Calculated properties

PBEsol on HSE06 geometries gives the nitrogen–vacancy complex (N_Ge–Vac_Ge) in diamond-cubic germanium (at the measured lattice, charge 0, spin 1/2, about Cs symmetry, nucleus: Ge with 3 Ge at 2.47 to 2.55 Å, 3.53 Å from the atom with the most spin, mean of 2 alike) (remark: probably depends on the cell's size; sensitive to the k-mesh; the isotropic part lacks core polarization) an isotropic hyperfine coupling A_iso of the ⁷³Ge nucleus of -24.7 MHz and a uniaxial part (A∥ − A_iso)/2 of the Ge-73 hyperfine tensor of -1.62 MHz.